Crystal & Space group & Case & Method & Atomic volume [Å^3/atom] \\
\hline
AuSeH & P-1 & - & r2SCAN+D3(BJ) & 21.0 \\
WPt5 & P-62m & - & DFT (LDA) & 14.7 \\
Rh5Cu & P4/mmm & at a pressure of 12 GPa & DFT-PBEsol & 12.7 \\
Zr3In2Si & P4/mmm & - & DFT (LDA) & 19.4 \\